Computed values

oxygen interstitial near the heterointerface of an amorphous HfO2 film on amorphous In3GaZn2O8, 0.9 Å into the amorphous HfO2 from interface 1, bonded to 2 Hf + 1 O at charge +1, bonded to 1 Hf + 1 In + 1 Zn at charge -2
functional: TASK
remark: one site in one model; shallow levels aren't counted
stable charge state at the VBM of amorphous In3GaZn2O8: 1 e
q(EF = E_CBM), a-In3GaZn2O8: -2 e

near-interfacial V_In defect with one H atom added, a-Al2O3 on a-In3GaZn2O8, within non-crystalline In3GaZn2O8, 2.3 Å from interface no. 1
functional: r2SCAN
remark: one site in one model; shallow levels aren't counted; the passivant doesn't stay bonded at the defect; the defect moves or rebonds away from this site; includes a wider rearrangement of the stack
stable charge state at the VBM of amorphous In3GaZn2O8: 1 e
q(EF = E_CBM), a-In3GaZn2O8: -2 e